First-principles data

compound; space group; case; method; remark; result
InGaZnO4; P2/m, monoclinic; Va_Ga-Va_O associate, an ordered alloy; HSE06 hybrid DFT; -; "trap level E_t − E_v (-/0) 1.11 eV; trap depth E_c − E_t (-/0) 1.87 eV"
SrIr (001) surface; Cmcm, orthorhombic; terminated by SrIr over SrIr; r2SCAN meta-GGA; -; surface formation energy 1.35 J m⁻²
melilite-type Ba2ZnGe2OS6 (110) surface; -; terminated by a half layer of Zn over 2 S; r2SCAN meta-GGA; -; "occupied surface-state level above the bulk VBM 0.77 eV; direction-averaged surface stress (tensile positive) 0.0 N/m"
Sr3P6O6N8; P-3, trigonal; F_O; DD-RSH-CAM; further charges may be stable; "trap level E_t − E_v (-/+) 4.08 eV; trap depth E_c − E_t (-/+) 3.29 eV"
CuAl(S1−xSex)2 (x = 0.107); I-42d, tetragonal; random-alloy phase; r2SCAN meta-GGA; -; enthalpy of formation -0.94 eV atom⁻¹
Ga1.75Y0.25Se3; Cc; random alloy; r2SCAN meta-GGA; The cell didn't keep the structure that is given, since its atoms moved up to 1.1 Å from their sites, so its values are those of a distorted form; mean atomic volume 26.2 Å³ per atom
Cu5Sn2S7; C2, monoclinic; neutral Va_Cu, site 4c at 0.15 0.99 0.43, Cu-rich; r2SCAN meta-GGA; -; ΔE_f 0.99 eV
V2O5; C2/m; F on O's site, site 4i at 0.15 0 0.48; r2SCAN+rVV10 with HSE06 band edges; further charges may be stable; "trap level E_t − E_v (0/+) 2.62 eV; trap depth E_c − E_t (0/+) 0.52 eV"
VxSn1−xO2 (x = 0.5); Pmma, orthorhombic; random-alloy phase; r2SCAN+U; -; "enthalpy of mixing 32.6 meV per atom; regular solution parameter Ω 0.391 eV per shared site; spin magnetisation per atom 0.17 Bohr magnetons per atom; volumetric mass density 5.89 g/cc; V/V_Vegard − 1 0.5 %"
Cs3YF6; I4/mmm; (112) surface, ending in F over 2 F; r2SCAN meta-GGA; -; displacement of surface fluorine atoms away from the middle of the slab -0.58 Å
MAB phase Mn2AlB2; Cmmm; B migration by the vacancy mechanism, path: the easiest; r2SCAN on a learned potential's paths; -; activation energy for migration 0.79 eV
CrNbGaC; P63/mmc, hexagonal; random-alloy phase; r2SCAN meta-GGA; -; "enthalpy of mixing 48.6 meV per atom; regular solution parameter Ω 0.389 eV per shared site; volumetric mass density 7.11 g/cc; V/V_Vegard − 1 0.9 %"
Cu3(AsF6)F6 (211) surface; Im-3m, cubic; terminated by a half layer of Cu over F; r2SCAN meta-GGA; -; displacement of surface copper atoms away from the middle of the slab -1.16 Å
gamma-GaSe; R3m; As on Se's site, site 3a at 0 0 0.48, in the growth that favours it most; r2SCAN+rVV10 with HSE06 band edges; -; defect formation enthalpy with the Fermi energy at midgap 0.44 eV
6H-Ba4Ta2O9; P63/m, hexagonal; Ti_Ta, in the growth that favours it most; r2SCAN with HSE06 band edges; -; defect formation enthalpy with the Fermi energy at midgap 0.04 eV
CdC10N2H8I2 (010) surface; Cmmm, orthorhombic; terminated by H2I over 2 H; r2SCAN+rVV10; -; "cleavage energy E_cl 15.6 meV/Å^2; occupied surface-state level above the bulk VBM 0.18 eV; unoccupied surface-state position below the conduction band edge 0.11 eV; direction-averaged surface stress (tensile positive) -0.1 N/m"
Si2ON2; Cmc21, orthorhombic; Ru_Si; r2SCAN with HSE06 band edges; -; "zero-phonon transition energy for hole capture by the q = -1 defect 3.75 eV; Franck–Condon shift for hole capture at charge -1 1.17 eV; mean energy of the phonons coupled to hole capture by a centre of charge -1 77 meV; Huang–Rhys factor (lower bound) for hole capture in the -1 charge state 15.3; classical barrier for nonradiative hole capture in charge state -1 1.42 eV; luminescence peak if a centre of charge -1 captures a hole radiatively 2.58 eV"
GaN; -; Ga_i; HSE06 hybrid DFT; further charges may be stable; "zero-phonon transition energy for hole capture by the q = +2 defect 2.02 eV; Franck–Condon shift for hole capture at charge +2 0.70 eV; mean energy of the phonons coupled to hole capture by a centre of charge +2 70 meV; Huang–Rhys factor (lower bound) for hole capture in the +2 charge state 9.9; classical barrier for nonradiative hole capture in charge state +2 0.63 eV; luminescence peak if a centre of charge +2 captures a hole radiatively 1.32 eV"
Sm3Au3Bi4; I-43d; interstitial Au, in the growth that favours it most; r2SCAN+rVV10 with HSE06 band edges; -; defect formation enthalpy with the Fermi energy at midgap 0.61 eV
La2GeI2; R-3m; As on Ge's site, in the growth that favours it most; r2SCAN+rVV10 with HSE06 band edges; Its formation energy is below zero at every Fermi level, so either the crystal takes up this defect in bulk, or a competing phase that would limit it isn't listed; defect formation enthalpy with the Fermi energy at midgap -0.52 eV
ordered CdSn0.5Ge0.5P2; I-4, tetragonal; Va_Ge, in the growth that favours it most; r2SCAN with HSE06 band edges; -; defect formation enthalpy with the Fermi energy at midgap 1.54 eV
ordered Hg0.5Zn0.5Se (110) surface; Pna21, orthorhombic; terminated by ZnSe over ZnSe, from the bulk band edges; r2SCAN+rVV10; -; EA 5.19 eV
AlN; -; Be_Al-C_N associate; r2SCAN meta-GGA; -; "ΔE relative to the closest pair (lowest found, q = -2, d = 3.08 Å) -0.16 eV; ΔE relative to the closest pair (lowest found, q = -2, d = 3.64 Å) -0.36 eV; ΔE relative to the closest pair (lowest found, q = -2, d = 4.37 Å) -0.45 eV"
Li2PdO2; Immm; N on O's site, in the growth that favours it most; r2SCAN with HSE06 band edges; -; "formation energy (charge +1, Fermi level at VBM) 2.31 eV; formation energy (charge 0, Fermi level at VBM) 2.97 eV; formation energy (charge -1, Fermi level at VBM) 5.13 eV"